Computed values

AuCu2O3 (#10) by r²SCAN -> enthalpy of formation -0.48 eV per atom
In2W3Mo3S6 (P-6) by r²SCAN+rVV10 -> enthalpy of formation -0.49 eV per atom
AlSc (#75) by r²SCAN -> enthalpy of formation -0.43 eV per atom
Cr4KNiS8 (#12) by r²SCAN -> enthalpy of formation -1.01 eV per atom
O4SSn (#62) by HSEsol -> enthalpy of formation -1.47 eV per atom; vs experiment: formation enthalpy = -887 kJ/mol
ullmannite-type IrSbSe (P213) by r²SCAN+rVV10 -> enthalpy of formation -0.55 eV per atom
CsSc2Hf2N5 (C2/m), no spin by r²SCAN+rVV10 -> enthalpy of formation -1.83 eV per atom
CaGeNi (#14) by r²SCAN -> enthalpy of formation -0.59 eV per atom
ErFNi15O55Y16 (#160) by r²SCAN+U -> enthalpy of formation -2.30 eV per atom
N3Nb2 (#62) by r²SCAN -> enthalpy of formation -1.07 eV per atom
Al2CaMgN6Si2 (#1) by r²SCAN -> enthalpy of formation -1.47 eV per atom
Be4S5Zn (#4) by r²SCAN -> enthalpy of formation -1.16 eV per atom